First-principles data

Compound, Symmetry, Method, Result
Sc2 Te4 Y1, C2/m, r²SCAN+rVV10, magnetic moment 0.0 Bohr magnetons per atom
B4 Cr3 Si1, Pmmm, DFT-PBEsol, atomic volume 8 Å³ per atom
C1 Sn1 Th3, Cmcm, DFT-r2SCAN, enthalpy of formation -0.5 eV per atom
K1 O6 Sb1 W1, Ima2, DFT-r2SCAN, "aa component of the lattice thermal conductivity tensor at room temperature (BTE with r2SCAN force constants) 2.67 W/m·K; lattice thermal cond. κ_latt ∥ b (T = 300 K, r2SCAN, Boltzmann eq.) 2.37 W/m·K; c-axis lattice thermal conductivity at room temperature from the Boltzmann transport equation with r2SCAN 1.81 W/m·K; r2SCAN BTE mean free path Λ_50 at 50% thermal conductivity accumulation at room temperature 10.0 nm; isotope-pure κ_ph at room temperature, averaged over directions (BTE, r2SCAN) 2.29 W/m·K; four-phonon scattering rate of heat-carrying phonons normalized to their total rate at room temperature (Boltzmann equation, r2SCAN functional) 15.5 %"
MnFe3Nb8O24, P2, "HSE06, on the structure from r²SCAN+U", optical dielectric constant 4.94
Al2 Sn1 Te1, I-42d, r²SCAN+rVV10, "aa component of the lattice thermal conductivity tensor at room temperature (BTE with r2SCAN force constants) 19.24 W/m·K; lattice thermal cond. κ_latt ∥ b (T = 300 K, r2SCAN, Boltzmann eq.) 19.24 W/m·K; c-axis lattice thermal conductivity at room temperature from the Boltzmann transport equation with r2SCAN 16.60 W/m·K; r2SCAN BTE mean free path Λ_50 at 50% thermal conductivity accumulation at room temperature 254.0 nm; isotope-pure κ_ph at room temperature, averaged over directions (BTE, r2SCAN) 19.47 W/m·K; four-phonon scattering rate of heat-carrying phonons normalized to their total rate at room temperature (Boltzmann equation, r2SCAN functional) 14.3 %"
Al1 Cd1 Sb1 Se1, R3m, DFT-r2SCAN, atomic volume 29 Å³ per atom
half-Heusler MnPtSn, F-43m, DFT-r2SCAN, smallest principal plasma frequency ħω_p 6.36 eV; second-highest principal plasma energy divided by the highest 1; planar-surface α_s 38 %; luminous transmittance in daylight (10 nm film) 49 %; quasi-static Q_LSPR (−ε_1/ε_2) at 633 nm 0.11; power reflection coefficient at 633 nm 30 %